First-principles data

reaction Mo(C6H6)2* + O* → Mo(cyclo[CCHCHCHCHCH])(C6H6)* + OH* on Mo(110) precovered with 9.1 O per nm², in-plane cell area 1.75 nm²
functional: rev-vdW-DF2
remark: this method missed its lab check on clean surfaces' barriers; the barrier may be far too high, as the path may not begin at the reactant's lowest pose; the clean surface's cell may differ in width
change in transition-state energy from the clean surface, with both energies relative to the gas: 1.19 eV

reaction Ru(PhEt)(chd)* → Ru(cyclo[C(CHCH3)CHCHCHCHCH])(chd)* + H* on Ru(0001) precovered with 3.8 NH per nm², 1.59 nm² cell, PhEt: ethylbenzene, chd: 1,3-cyclohexadiene
functional: RPBE//rev-vdW-DF2
change in transition-state energy from the clean surface, with both energies relative to the gas: 0.90 eV

the reaction Rh(acac)(cod)* → Rh(CH3C(O)CHC(CH2)O)(cod)* + H* on Rh(111) precovered with 10.2 Si per nm², 1.57 nm² cell, acac: acetylacetonate, cod: 1,5-cyclooctadiene
functional: RPBE//rev-vdW-DF2
remark: the barrier may be far too high, as the path may not begin at the reactant's lowest pose; only an estimate, as no saddle converged; it binds differently on the clean surface
change in transition-state energy from the clean surface, with both energies relative to the gas: -0.96 eV

reaction HCl* → Cl* + H* on Al/Sc-terminated Al3Sc(111) precovered with 8.6 Cl per nm², in-plane cell area 1.16 nm²
functional: r2SCAN+rVV10//rev-vdW-DF2
remark: the same calculation in rev-vdW-DF2 missed its lab check on clean surfaces' barriers; the clean surface's value is doubtful; it binds differently on the clean surface
change in transition-state energy from the clean surface, with both energies relative to the gas: 0.45 eV

H₂* → 2 H* on CO-precovered Ir(111) (5.8 CO/nm²), in-plane cell area 1.03 nm²
functional: r2SCAN+rVV10//rev-vdW-DF2
remark: the same calculation in rev-vdW-DF2 missed its lab check on clean surfaces' barriers; the saddle is mainly another motion than the bond's breaking; the clean surface's value is doubtful
change in transition-state energy from the clean surface, with both energies relative to the gas: 0.02 eV

the reaction TiBr4* → TiBr3* + Br* on Si-terminated C54-TiSi2(111) precovered with 10.3 Cl per nm², 1.36 nm² cell
functional: RPBE//rev-vdW-DF2
remark: the layer has a lower arrangement that the search missed; the saddle has no imaginary mode on a rigid slab; the surface itself rearranges; counts from the reactant's rearranged layer; the top may be too high, as its layer is in a higher form than the reactant's; may include a further rebuilding of the surface; it binds differently on the clean surface
change in transition-state energy from the clean surface, with both energies relative to the gas: 1.39 eV

the reaction MoO2Cl2* → MoOCl2* + O* on Si-terminated tetragonal MoSi2(112) precovered with 7.3 O per nm², 1.24 nm² cell
functional: optB88-vdW//rev-vdW-DF2
remark: the same calculation in rev-vdW-DF2 missed its lab check on clean surfaces' barriers; the layer has a lower arrangement that the search missed; the surface itself rearranges; may include a further rebuilding of the surface; only an estimate, as no saddle converged; the clean surface's value is doubtful
change in transition-state energy from the clean surface, with both energies relative to the gas: -0.75 eV

reaction Ni(iPr-amd)2* → Ni(CH3CH(CH3)NC(CH3)NC(CH3)CH3)(iPr-amd)* + H* on Al/Ni-terminated NiAl(110) precovered with 21.9 Ni per nm², 1.64 nm² cell, iPr-amd: N,N'-diisopropylacetamidinate
functional: r2SCAN+rVV10//rev-vdW-DF2
remark: the same calculation in rev-vdW-DF2 missed its lab check on clean surfaces' barriers; the barrier may be far too high, as the path may not begin at the reactant's lowest pose; the surface itself rearranges; may include the slab's own magnetism; the clean surface was searched harder than the layer; it binds differently on the clean surface
change in transition-state energy from the clean surface, with both energies relative to the gas: -1.85 eV

the reaction H2* + Cl* → HCl* + H* on Al-terminated θ-CuAl2(001) precovered with 9.6 Cl per nm², 1.46 nm² cell
functional: rev-vdW-DF2
remark: this method missed its lab check on clean surfaces' barriers; the layer has a lower arrangement that the search missed; the barrier may be too high, as the path starts above the reactants' lowest state; the surface itself rearranges; may include a further rebuilding of the surface
change in transition-state energy from the clean surface, with both energies relative to the gas: 0.48 eV

reaction Ru(chd)* → Ru* + chd* on Al-terminated RuAl(100) precovered with 9.3 Al per nm², 1.07 nm² cell, chd: 1,3-cyclohexadiene
functional: rev-vdW-DF2
remark: this method missed its lab check on clean surfaces' barriers; only an estimate, as no saddle converged; the clean surface's value is doubtful
change in transition-state energy from the clean surface, with both energies relative to the gas: -1.02 eV

reaction SiH2I2* → SiH2I* + I* on Si-terminated PtSi(011) (axes b < a < c) precovered with 6.3 Cl per nm², in-plane cell area 1.58 nm²
functional: RPBE//rev-vdW-DF2
remark: the barrier may be too high, as the path starts above the reactants' lowest state; the layer rearranges into a higher form than its reference, and a lower one may exist; it binds differently on the clean surface
change in transition-state energy from the clean surface, with both energies relative to the gas: 2.62 eV

Si₂Cl₆* dissociation to SiCl₂SiCl₃* and Cl* on the Ni/Si-terminated NiSi(111) surface with 2.6 preadsorbed Si atoms per nm², in-plane cell area 1.16 nm²
functional: r2SCAN+rVV10//rev-vdW-DF2
remark: the same calculation in rev-vdW-DF2 missed its lab check on clean surfaces' barriers; it binds differently on the clean surface
change in transition-state energy from the clean surface, with both energies relative to the gas: 0.02 eV

HCO* dissociation to CH* and O* on the Co/Si-terminated CoSi(100) surface with 13.7 preadsorbed Si atoms per nm², in-plane cell area 1.17 nm²
functional: optB88-vdW//rev-vdW-DF2
remark: the same calculation in rev-vdW-DF2 missed its lab check on clean surfaces' barriers; the barrier may be far too high, as the path may not begin at the reactant's lowest pose; the clean surface's value is doubtful
change in transition-state energy from the clean surface, with both energies relative to the gas: -0.14 eV